compound; symmetry; method; band gap with spin-orbit coupling in PBE [eV]
BiF3Hg; R3m, no. 160; PBE with spin-orbit coupling; 1.17